| Formula | Space group | Theory | Shortest Al–Al distance [Å] | Shortest V–V distance [Å] | Hf–Al nearest-neighbor distance [Å] |
|---|---|---|---|---|---|
| HfV2Al4 | I4/mmm | r²SCAN | 2.58 | 2.58 | 2.81 |